Simulation summary

Calculations on an O atom (of a hydroxyl; neighbours Ga at 1.84 Å (which has 4 O), In at 2.12 Å (5 O); H at 1.042 Å; 1.04 Å from the defect) at interstitial H (charge +1; as a hydroxyl; nearest metals Ga at 2.3 Å, In at 2.7 Å, In at 2.8 Å, Ga at 2.8 Å and In at 3.0 Å) in amorphous InGaZnO4 (a-InGaZnO4) with HSE06 on r2SCAN geometries (remark: such values missed their lab check; a learned potential made the glass) yield a ¹⁷O quadrupole coupling constant (C_Q) of 5.81 MHz and an asymmetry parameter η of the electric field gradient tensor of 0.08.